{"formula": "tetragonal CaAuZn3", "sg": "I4mm, no. 107", "xc": "r²SCAN+SOC", "density of states within about 0.2 eV of the Fermi level [states/eV per atom]": 0.437}
{"formula": "tetragonal CdPt5As", "sg": "P4/mmm, no. 123", "case": "on the lattice of CdPt5P", "xc": "optB86b-vdW", "density of states within about 0.2 eV of the Fermi level [states/eV per atom]": 0.455}
{"formula": "trigonal YMn2O6", "sg": "P-31m, no. 162", "xc": "DFT (r2SCAN)", "density of states within about 0.2 eV of the Fermi level [states/eV per atom]": 0.517, "spin polarisation near the Fermi level [%]": 100, "shear modulus (Hill average) [GPa]": 67.24, "Young's modulus (Hill average) [GPa]": 178.6, "elastic constant C11 [GPa]": 301.5, "elastic constant C12 [GPa]": 148.3}
{"formula": "tetragonal Ta2Ge", "sg": "I4/mcm, no. 140", "case": "on the lattice of Hf2Ge", "xc": "r²SCAN+SOC", "density of states within about 0.2 eV of the Fermi level [states/eV per atom]": 0.513}